Calculated properties

Crystal  Space group  Method  Result
CaRu$_2$  Fd$\bar{3}$m  DFT (r2SCAN)  largest atomic moment 0.98 μB; magnetisation 0.41 T; size of the spin polarisation at Fermi level 8 %; lead of parallel spins over the best other order 49.8 meV per magnetic atom
Y$_2$Si  P4/nmm  DFT (r2SCAN)  density 4.48 g/cm³; energy above competing phases 101 meV/atom; cohesive energy 4.90 eV/atom; states at Fermi level 0.59 per eV per atom